With r²SCAN+rVV10, we obtain for Mn2SiTe4 in Pnma, no. 62 a modulus of rigidity of 21 GPa and a Young's modulus of 54 GPa.
With DFT-r2SCAN, we obtain for Hf4FeC3P2 in P21/m a modulus of rigidity of 147 GPa and a Young's modulus of 352 GPa.